{"compound": "CsRbPb2STe2", "space_group": "Cm", "method": "PBE0", "calculated band gap [eV]": 2.0}